{"compound": "ordered Al0.5In0.5Sb", "space_group": "P-4m2, tetragonal", "method": "DFT (PBEsol)", "maximum phonon frequency at Γ (simulation cell) [cm-1]": 307.4, "ΔH_mix relative to InSb (F-43m) and AlSb (F-43m) [meV per atom]": 7.804}
{"compound": "Zr8Pt2AgAu", "space_group": "I4/mmm", "method": "MACE-MPA-0 (machine-learned potential)", "remark": "without LO-TO splitting", "highest-frequency Γ mode without LO–TO splitting [cm-1]": 215}
{"compound": "Cr3Si", "space_group": "Pm-3n, cubic", "method": "DFT (r2SCAN)", "lowest zone-center optical phonon frequency (negative if imaginary) [cm-1]": 221.7}
{"compound": "BaSrPd2Ga2Sn4", "space_group": "Amm2", "method": "DFT (PBEsol)", "volume [Å³ per atom]": 24.1}